Computed values

Nb2PSe2 in R3m was studied in r2SCAN meta-GGA (remark: the magnetic order is undecided), where its total magnetic moment per atom equals 0.06 μB/atom. Within r2SCAN meta-GGA, the (001) surface of tetragonal Ni₅Cu₁₂O in #115 (remark: perhaps lowered by a distortion) is found to have a γ_surf of 1.12 J/m².